## HfZrPt2Cu2In2 (P-4m2, tetragonal)
r2SCAN results
mean Bader basin volume (Hf): 13.4 Å³
mean Bader basin volume (Zr): 13.6 Å³
mean Bader basin volume (Pt): 23.3 Å³
mean Bader basin volume (Cu): 14.7 Å³
mean Bader basin volume (In): 16.9 Å³